Simulation summary

C2 N1 Zr6 (P4$_{2}$/mnm) was studied in r²SCAN, where its bulk modulus equals 168 GPa.
Bi2 K2 S1 Sc2 (I4/mmm) was studied in r2SCAN+rVV10, where its volume equals 31 Å³ per atom.
SrAg5 (P6/mmm) was studied in r²SCAN, where its mean Bader basin volume (Sr) equals 20.3 Å³ and its mean Bader basin volume (Ag) equals 21.9 Å³.
Cu1 In1 Se3 Sr1 (P2$_{1}$/m) was studied in r2SCAN+rVV10 shifted to the HSE06 gap, where its calculated onset above band gap equals 0.21 eV, its onset of direct absorption at 10 per μm equals 2.53 eV, its direct absorption at 589 nm equals 2.9 per μm and its efficiency of an ideal solar cell 0.5 μm thick by direct absorption equals 23.2 %.
Within r²SCAN, O10 Si3 Sr1 Y2 (P$\bar{1}$) is found to have an elastic constant (C24) of 2.3 GPa, an elastic constant (C25) of 7.4 GPa, an elastic constant (C26) of -2.4 GPa, an elastic constant (C34) of 18.1 GPa, an elastic constant (C35) of -7.6 GPa and an elastic constant (C36) of -12.4 GPa.
NaSi3BO8 (P-1) was studied in r²SCAN, where its mean electron mass equals 0.52 electron masses.
Within r2SCAN+rVV10, La7CoCl12 (R-3) is found to have a mean Bader basin volume (La) of 23.9 Å³, a mean Bader basin volume (Co) of 29.8 Å³ and a mean Bader basin volume (Cl) of 35.6 Å³.
A-site-ordered perovskite PrCu3Ru4O12 was studied in r²SCAN, where its energy of formation equals -1.4 eV per atom.
Sc5MgZn3 (P63/mcm) was studied in r²SCAN, where its mean interband ε2 from 800 to 2500 nm equals 38.
Within r²SCAN, Cl3 Re6 Se8 Tl1 (P$\bar{1}$) is found to have a mean Bader basin volume (Tl) of 33.3 Å³, a mean Bader basin volume (Re) of 14.1 Å³, a mean Bader basin volume (Se) of 28.7 Å³ and a mean Bader basin volume (Cl) of 28.9 Å³.
Y5Nb2O12 (C2/m) was studied in r²SCAN, where its elastic constant (C11) equals 279 GPa, its elastic constant (C12) equals 99.9 GPa, its elastic constant (C13) equals 119 GPa, its elastic constant (C22) equals 292 GPa, its elastic constant (C23) equals 91.0 GPa and its elastic constant (C33) equals 261 GPa.
F8 Mg1 Sr1 Zn2 (Cmmm) was studied in r2SCAN with spin–orbit coupling, where its valence spin splitting equals 0.00 meV, its valence spin splitting coefficient α equals 0.00 eV Å, its conduction spin splitting equals 0.00 meV and its conduction spin splitting coefficient α equals 0.00 eV Å.
Nd(HSeO$_{3}$)(SeO$_{3}$)·2H$_{2}$O (P2$_{1}$2$_{1}$2$_{1}$) was studied in r2SCAN+rVV10, where its electrons per atom (filled shells, Nd 5d) equals 1.1, its band centre from the valence band top (filled shells, Nd 5d) equals -3.03 eV, its electrons per atom (filled shells, H 1s) equals 0.4, its band centre from the valence band top (filled shells, H 1s) equals -6.38 eV, its electrons per atom (filled shells, Se 4p) equals 2.1 and its band centre from the valence band top (filled shells, Se 4p) equals -4.46 eV.
Within r2SCAN shifted to the HSE06 gap, Ag2 F8 Pd1 Ru1 (P$\bar{1}$) is found to have a refractive index at long wavelengths of 1.93, an electronic permittivity of 3.74, a refractive index at 589 nm of 2.16, a birefringence at long wavelengths of 0.265, a birefringence at 589 nm of 0.451 and an onset of direct absorption at 1 per μm of 2.22 eV.
Within r²SCAN, Li2 Mn1 Np1 O6 (R3) is found to have a site moments (Mn) of 2.48 μB and a site moments (Np) of 1.08 μB.
chalcopyrite zinc germanium diarsenide was studied in r²SCAN, where its electrons per atom (filled shells, Zn 3d) equals 10, its band centre from the valence band top (filled shells, Zn 3d) equals -7.11 eV, its electrons per atom (filled shells, Ge 4s) equals 1.3, its band centre from the valence band top (filled shells, Ge 4s) equals -9.64 eV, its electrons per atom (filled shells, Ge 4p) equals 2.4 and its electrons per atom (filled shells, As 4s) equals 1.7.